First-principles data

CsCu2Cl3 (Cmcm), +0.8% biaxial strain in the (001) plane by DFT-r2SCAN → longest Cs bond length in the first coordination shell 3.624 Å, relative change in the (001) interplanar spacing -0.641 %
CsNaCd8Bi6 (No. 47), (001) biaxial strain, ε = +1.5% by DFT-PBE → longest Cs bond length in the first coordination shell 4.982 Å, relative change in the (001) interplanar spacing -2.381 %